Simulation summary

## intermetallic Hf3FeCo2Pt6 (C2/m, no. 12)
rev-vdW-DF2 results
remark: doubtful: it includes the strain energy of another functional's geometry
energy relative to the composition-weighted average of HfCoPt2 and HfFePt2 in their P4/mmm forms: 5.772 meV/atom